## Mn at the (11-23)[1-100] symmetric tilt grain boundary in hcp Ru, one solute atom per 0.83 nm²
DFT (PBEsol) results
remark: the same calculation in r2SCAN missed its lab check
segregation energy at the most stable site, relative to a substitutional site in bulk Ru (negative = favorable segregation): -0.20 eV